Simulation summary

At the r2SCAN level, hexagonal Cs3Mo2O7Br (P6_3/mmc) shows a Bader volume averaged over Cs sites of 34.3 Å^3, a Bader volume averaged over Mo sites of 11.4 Å^3, a Bader volume averaged over O sites of 18.5 Å^3 and a Bader volume averaged over Br sites of 42.0 Å^3.
According to r2SCAN, MgV4Ru5 (P4/mmm) has a ΔH_f of -0.34 eV atom⁻¹.
At the r2SCAN level, rhombohedral cesium iridium oxide (Cs4IrO6) (R-3c) shows a magnetization of 0.048 T and a spin polarisation P(E_F) of 100 %.
At the r2SCAN+rVV10 level, monoclinic mercury indium fluoride (Hg2InF8) (C2/m) shows an electron density-of-states effective mass of 5.1 mₑ, a conduction band effective density of states N_c at 300 K of 2.9e+20 cm⁻³, an energy of the next same-spin conduction band above the lowest conduction band of 2.86 eV, an energy distance to the bottom of the conduction band of opposite spin of 2.59 eV, an effective mass of a hole (m*_h) of 1.5 mₑ and a hole density-of-states effective mass of 3.1 mₑ.
At the r2SCAN level, orthorhombic terbium palladium arsenide (TbPdAs) (Pnma) shows a Tb 5d electron count per atom (filled states) of 2.1, an occupied Tb 5d band center relative to the Fermi level of -3.25 eV, a Pd 4d electron count per atom (filled states) of 9.3, an occupied Pd 4d band center relative to the Fermi level of -3.49 eV, an As 4s electron count per atom (filled states) of 1.5 and an occupied As 4s band center relative to the Fermi level of -11.87 eV.
According to r2SCAN, rhombohedral silver palladium oxide (AgPd4O8) (R-3m) has a magnetic moment of 0.08 μ_B/atom.
At the r2SCAN+rVV10 shifted to the HSE06 gap level, orthorhombic K2[B(OH)3](C2O4) (Pnma) shows a long-wavelength limit of the optical refractive index n_∞ of 1.53, an optical permittivity ε_opt of 2.34, an index of refraction at 589 nm of 1.54, a birefringence Δn at long wavelengths of 0.183, a birefringence (λ = 589 nm) of 0.194 and an Abbe number of 64.
According to r2SCAN, Ba3InRu2O9 (P63/mmc) has a rigidity modulus of 59.5 GPa, a tensile modulus of 156 GPa, a Poisson's ratio σ of 0.31, a calculated density of 6.85 g/cm³, a bulk modulus of 134 GPa and a universal anisotropy index A^U of 0.27.
At the r2SCAN level, tetragonal intermetallic YPd2Sn2 (I4/mmm) shows a cell volume per atom of 21.9 Å³/atom.
According to r2SCAN, orthorhombic intermetallic YRh6Zn5 (Immm) has a spectral reflectance R(λ) at 450 nm of 48 %, a spectral reflectance R(λ) at 550 nm of 51 %, a spectral reflectance R(λ) at 633 nm of 52 % and a spectral reflectance R(λ) at 650 nm of 52 %.
At the r2SCAN+rVV10 shifted to the HSE06 gap level, hexagonal potassium barium arsenide (KBaAs) (P6_3/mmc) shows a computed E_onset − E_g of 0.31 eV, an E_onset (direct absorption, α = 10/μm) of 2.10 eV, a direct optical absorption coefficient α at λ = 589 nm of 10 per μm and an ideal PCE at 0.5 μm absorber thickness (direct transitions only) of 23.6 %.
At the r2SCAN level, trigonal copper niobium fluoride (CuNbF6) (P-31c) shows a CBM effective mass of 6.70 mₑ.